Simulation summary

* ZnHg2Cd2S5(0 1 0) in #8, 6.1 Å thick film: optB88-vdW calculated smallest direct gap 1.446 eV
* orthorhombic zinc silicon nitride: GAM calculated widest gap near the Fermi level 3.740 eV, calculated gap between filled and empty levels 3.740 eV
* TaCl3Br in Immm, S substituting for Br, 1 in 8: DD-r2SCANH calculated widest gap near the Fermi level 2.528 eV, calculated gap between filled and empty levels 2.528 eV, net spin moment of the cell 1 μB, largest spin moment on one atom 0.365 μB
* Mn2Cu2Ca3Sb4 in #164: PBEsol density of states within about 0.4 eV of the Fermi level 0.330 states/eV per atom, largest spin moment on one atom 3.769 μB